crystal, symmetry, functional, result
BaSrPt, "I4mm, tetragonal", PET-MAD-S 1.6 (machine-learned potential), min. optical phonon freq. at Γ (imag. as negative) 45.83 1/cm
Mg2RuGa3, R-3m, PBEsol, "min. optical phonon freq. at Γ (imag. as negative) 52.24 1/cm; phonon resistivity ρph perpendicular to c at T = 300 K 27.88 micro-ohm cm; ρc (phonon-limited, 300 K) 30.47 micro-ohm cm; λep 0.411; electron mean free path λ (300 K) 6.164 nm"